TaTi₃Si₄ [Pmmm], hafnium substituting for titanium (site 2 of 3), doped with 16.7% hafnium
functional: PBE
density of states within about 0.4 eV of the Fermi level: 0.568 states/eV per atom